With r2SCAN+rVV10, we obtain for one Au atom on free-standing monolayer 1T-ZrS2 with one S vacancy in the upper face (remark: not checked against measurements) an E$_b$(top→bottom) through the sheet, referenced to the landing site of 2.78 eV and a penetration barrier from below, relative to the landing site of 0.28 eV.
Calculations on LiPtAl$_2$ (Fm$\bar{3}$m) (crystal structure from r2SCAN) with HSE06 hybrid DFT yield a specific Sharvin conductance, (001) plane of 0.681 ×10¹⁵ S/m², a specific Sharvin conductance, (110) plane of 0.689 ×10¹⁵ S/m² and a specific Sharvin conductance, (111) plane of 0.724 ×10¹⁵ S/m².
With ωB97X-D3(BJ), we obtain for the reactant complex of the gas-phase ligand exchange TiF4 + Al(CH3)2Cl → TiClF3 + Al(CH3)2F (singlet) an entropy relative to the separated reactants at 298 K and 1 bar of -171.5 J/(mol K), a bond length d_Ti–C of the additional bond between the two reacting species of 2.24 Å, a Mayer bond order of the extra titanium–carbon bond connecting the two reactant fragments of 0.71 and a sum of Hirshfeld atomic charges Σq over the fragment from reactant 1 of -0.09 e.
With rev-vdW-DF2//r2SCAN+rVV10, we obtain for the ligand transfer F* + HCl → Cl* + HF, which hands Cl to a top Mg atom (originally bonded to 5 F) on MgF$_2$ surface with (110) orientation (periodic surface cell, 1.58 nm² in area) (remark: not checked against measurements; the ligand ends on another atom) a reaction energy from the separated reactants to the separated products of 0.41 eV.